TPSS run on InN (110) surface [F-43m], 8.9 Å thick film (remark: doubtful: it includes the strain energy of another functional's geometry) finished: surface energy γ = 1.35 J m-2
MEAM (force field) run on Co [Fd-3m], (001) surface, 5.9 Å film finished: surface energy γ = 2.04 J m-2 [experimental value: Co (phase not stated): mean surface energy = 2.282 J/m² (high temperature, printed temperature unit doubtful)]
DFT (PBEsol) run on ZrTi4N5 [C2/m], (100) surface, 13.1 Å film finished: surface energy γ = 2.85 J m-2
DFT (PBEsol) run on MgC2 (001) surface [I4/mmm], 14.1 Å thick film (remark: doubtful: it includes the strain energy of another functional's geometry) finished: surface energy γ = 1.21 J m-2
PET-OMat-S (machine-learned potential) run on PbAu2P2 (110) surface [Cmcm], 12.7 Å thick film finished: surface energy γ = 0.28 J m-2
r2SCAN+rVV10 run on Fe (001) surface [Fm-3m], 8.5 Å thick film (remark: doubtful: it includes the strain energy of another functional's geometry) finished: surface energy γ = 4.11 J m-2 [experimental value: Fe (Im-3m): mean surface energy = 1.95 J/m² (in ultra high vacuum or helium)]
EAM (force field) run on Nb (110) surface, 9.4 Å thick film finished: surface energy γ = 2.04 J m-2 [experimental value: Nb (Im-3m): mean surface energy = 2.1 J/m² (high temperature, near melting point)]
MACE-MPA-0 (machine-learned potential) run on PdNi3 [Pmmm], (110) surface, 6.2 Å film finished: surface energy γ = 1.74 J m-2
PET-OMAD-S (machine-learned potential) run on AgW3Ta (010) surface [Cm], 9.1 Å thick film finished: surface energy γ = 2.57 J m-2
r2SCAN meta-GGA run on Cu3Au-type MnPt3 (111) surface, 9.1 Å thick film finished: surface energy γ = 1.79 J m-2
PET-MAD-S 1.6 (machine-learned potential) run on AlGaB2N4 (11-20) surface [P3m1], 5.8 Å thick film finished: surface energy γ = 0.41 J m-2
DFT (PBEsol) run on Au3Pd2 (100) surface [C2/m], 8.1 Å thick film finished: surface energy γ = 1.56 J m-2